## BN on the (101̄5) surface of ruthenium
r2SCAN+rVV10//rev-vdW-DF2 results
remark: the same calculation in rev-vdW-DF2 missed its lab check
ΔE_form with BH₃, NH₃ and H₂ gases as the energy reference: -2.32 eV

## Mo(NH3)(PF3)5 adsorbed on Mo/N-terminated β-Mo2N(001)
rev-vdW-DF2 results
remark: this method missed its lab check
formation energy referenced to solid Mo and gas-phase HF, PH₃, NH₃ and H₂: -10.80 eV

## atomic C adsorbed on Ni-terminated δ-Ni2Si(100) (axes b < a < c)
rev-vdW-DF2 results
remark: this method missed its lab check
formation energy ΔEf with respect to gaseous CH₄ and H₂: 2.48 eV

## oxygen adatom on the (111) surface of molybdenum
r2SCAN+rVV10//rev-vdW-DF2 results
remark: the same calculation in rev-vdW-DF2 missed its lab check
formation energy ΔEf with respect to gaseous H₂O and H₂: -1.38 eV